DFT results

Formula	System	Theory	Remark	Dopant segregation energy referenced to the mid-film site, negative when segregation is favored [eV per Sr]
Pca2_1 Hf₀.₅Zr₀.₅O₂ (010) slab in vacuum (6 cation layers)	polar axis c, Hf and Zr in alternate planes, 2×1 cell, bare, doped with 1 Sr for Hf and 1 O vacancy per 53 Å² cell, dopants in the second cation layer	PBEsol on r2SCAN+rVV10 geometries	the same calculation in r2SCAN+rVV10 missed its lab check; includes a lasting rearrangement of the host with the dopants in the middle; includes a rearrangement of a face with the dopants in the middle	0.167